First-principles data

revPBE+D3(BJ) predicts that an InGaAlN3(100) slab (P2_1) (thickness t = 9.8 Å) has an ionisation energy of 5.2 eV.
PBE gives the neutral cobalt vacancy (V_Co) in ScCo2 (Fd-3m) (Co-rich limit, 24-atom supercell) a ΔE_f of 1.9 eV.
PET-MAD-S 1.6 (machine-learned potential) gives ordered In0.4Al0.6P0.6As0.4 (R3m) a lowest optical phonon frequency at Γ (imaginary shown as negative) of 42.66 1/cm.
WC gives a 2D sheet of CrCl3 (chromium(III) chloride) a highest spin magnetic moment among all atomic sites of 2.625 μB.
PBE+D3(BJ) predicts that ordered In0.5Ga0.5S0.5Se0.5 (P-6m2) has an average volume per atom of 25 A^3/atom.
PBEsol predicts that KYO2 (R-3m) has a low-frequency dielectric constant of 14.
PET-MAD-S 1.6+D3(BJ) (machine-learned potential) gives a zinc-blende indium antimonide(110) slab (thickness t = 11.5 Å) an E_surf of 0.6 J m⁻².
PBEsol predicts that a 2D sheet of ordered W0.5Mo0.5Te2 (Pmma) (1L) has an electron affinity of 3.7 eV.
PBE gives the (110) surface of VCo2Si (Fm-3m) (8.0 Å film) (remark: doubtful) a DOS spin polarization near E_F of 43.79 %.
r²SCAN+rVV10 gives ordered W0.5Mo0.5S0.5Se1.5 (Cm) a hole effective mass (harmonic mean over directions) of 0.801 mₑ.
rigid-ion Morse (force field) gives SnGe2O6 (C2) a Debye temperature (elastic) of 235.1 K.
PBEsol predicts that sulfur substituting for germanium (S_Ge) (next to 2 Ge and 2 Si) in ordered Si0.5Ge0.5 (I-4m2) (1-in-15 doping, with -0.8% equibiaxial strain parallel to (001)) has a calculated largest gap near E_F of 0.304 eV and a calculated energy of the lowest unoccupied state relative to the highest occupied state of 0.000 eV. As measured, Si0.5Ge0.5 (alloy, amorphous) has an optical gap of 1.45 eV (film, hydrogenated a-Si,Ge:H, about 50 at.% Ge, glow discharge, Tauc plot).